When C11H15BO3 (space group P-1) is calculated with r²SCAN+rVV10, the electron effective mass m* is 29.00 mₑ.

We ran DFT (r2SCAN) on beta-CuSCN (space group P63mc) and found that its electron effective mass m* is 0.86 mₑ.

When CaSnS3 (space group Pnma) is calculated with DFT (r2SCAN), the electron effective mass m* is 0.59 mₑ.

When beta-Pb3(PO4)2 is calculated with r²SCAN+rVV10, the electron effective mass m* is 0.61 mₑ.